Within rev-vdW-DF2, SiH2Cl on Ru/Si-terminated RuSi(110) (CsCl type) with 7.2 Cl/nm² precoverage (0.97 nm² cell) (remark: this method missed its lab check on clean surfaces) is found to have an E_f [SiH4(g)/HCl(g)/H2(g) reference] of -1.59 eV and an E_ads − E_ads(clean surface), positive if weaker of 0.64 eV.